First-principles data

[r2SCAN] Ag2Te3O8 (P212121): energy above the convex hull of competing phases = 46 meV atom⁻¹
[r2SCAN] NaLi5Mg2V8B18F2 (P3m1): energy above the convex hull of competing phases = 28 meV atom⁻¹
[r2SCAN] CaMg3Ni2H8 (P-1): energy above the convex hull of competing phases = 24 meV atom⁻¹
[r2SCAN] LiCu5Mg3Zn4Al4Se16 (P1): energy above the convex hull of competing phases = 34 meV atom⁻¹